Calculated properties

[DFT (PBEsol)] V12AuGa3 (Pmmm, #47): volume per atom = 13.3 Å³/atom
[DFT (r2SCAN)] LaEuAlO4 (I4mm, #107): volume per atom = 12.5 Å³/atom
[r²SCAN+rVV10] Th2Cu2Sn (P4/mbm, #127): volume per atom = 22.4 Å³/atom
[r²SCAN+rVV10] AuSn3Se2 (P-3m1, #164): volume per atom = 24.7 Å³/atom